DFT results

[r2SCAN] CoWZrSi2 [No. 22]: DOS within ~0.4 eV of E_F = 0.603 states/eV per atom, spin polarization P close to the Fermi level = -15.48 %, highest spin magnetic moment among all atomic sites = 1.575 μ_B
[evGW@r²SCAN] ZnSr2AsSb [No. 11]: calculated VBM–CBM gap = 1.09 eV
[HSE12] CuAu I (remark: doubtful): mean Fermi velocity ⟨v_F⟩ = 14.31 10⁵ m/s
[SCAN0] VLiTe2 [No. 194]: atomic volume = 20.9 A^3/atom
[PBEsol] Ga7P3As2Sb2 [No. 160]: atomic volume = 23.1 A^3/atom
[LDA] RhLuH6 [No. 166]: reciprocal of the direction-averaged inverse hole effective mass = 0.179 m0, Hill-averaged shear modulus G_H = 53.85 GPa, Hill-averaged Young's modulus = 136.2 GPa, elastic stiffness constant C11 = 191.0 GPa, elastic stiffness constant C12 = 53.69 GPa
[OFR2] CdY2ScC [P4/mmm]: atomic volume = 21.8 A^3/atom
[PBEsol] NbTl2RbSe4 [No. 121], pressure: 2 GPa: lowest zone-center optical phonon frequency (negative if imaginary) = 22.25 cm-1
[r2SCAN] W2ZnSrO8 [No. 82]: formation energy per atom = -2.38 eV atom⁻¹
[HSE06+D3(BJ)] VWS2Se2 [No. 187]: formation energy per atom = -0.92 eV atom⁻¹
[r2SCAN] Ag7Ir [No. 225]: a-axis lattice constant = 8.120 angstrom, density ρ = 11.75 g/cm³, mean distance to the closest neighbouring atom = 2.871 angstrom, min. Ir–1NN distance = 2.871 angstrom, maximum distance from Ir to its first-shell neighbors = 2.871 angstrom
[HSE06] FeLiBr4 [No. 82]: highest spin magnetic moment among all atomic sites = 4.016 μ_B